First-principles data

Formula & Space group & Case & Theory & Remark & E$_{surf}$ [J m⁻²] \\
\hline
CsBiF6 & R-3 & (01-12) surface & r2SCAN meta-GGA & - & 0.13 \\
Hf7TaO16 & P1 & (001) surface & r2SCAN meta-GGA & - & 1.30 \\
tetragonal PtNd$_{2}$O$_{4}$ (103) & I4/mmm & - & r2SCAN meta-GGA & - & 1.01 \\
orthorhombic CuBSeS (101) & I2$_{1}$2$_{1}$2$_{1}$ & - & r2SCAN meta-GGA & - & 0.48 \\
rhombohedral ordered DySe$_{0.5}$S$_{0.5}$ (02$\bar{2}$1) & R3m & - & r2SCAN meta-GGA & - & 1.14 \\
monoclinic MgXe$_{7}$I$_{8}$F$_{56}$ (10$\bar{1}$) & C2/m & - & r2SCAN+rVV10 & perhaps lowered by a distortion & 0.34 \\
cubic AlFeV$_{6}$ (221) & Pm$\bar{3}$ & - & r2SCAN meta-GGA & - & 2.78 \\
orthorhombic Ga$_{8}$Cd$_{3}$Ca$_{3}$ (013) & Immm & - & r2SCAN meta-GGA & - & 0.76 \\
orthorhombic CaSr$_{11}$Ba$_{24}$O$_{36}$ (001) & Pmm2 & - & r2SCAN meta-GGA & - & 0.46 \\
orthorhombic IrPmSi$_{2}$ (021) & Cmcm & - & r2SCAN meta-GGA & - & 1.53 \\
PbZr15O32 & P1 & (1-31) surface & r2SCAN meta-GGA & - & 1.34 \\
tetragonal Sc$_{3}$LiO$_{4}$ (101) & I4/mmm & - & r2SCAN+rVV10 & - & 1.70 \\
A-site-ordered perovskite Ru$_{4}$Cu$_{3}$CaO$_{12}$ (110) & - & - & r2SCAN meta-GGA & - & 1.51 \\
triclinic TcIn$_{32}$Hg$_{7}$Se$_{24}$ (10$\bar{1}$) & P1 & - & r2SCAN+rVV10 & perhaps lowered by a distortion & 0.42 \\
tetragonal Ta$_{3}$B$_{2}$ (301) & P4/mbm & - & r2SCAN meta-GGA & - & 3.54 \\
orthorhombic Al$_{2}$NiY (010) & Cmcm & NM calculation & DFT (PBEsol) & - & 1.48 \\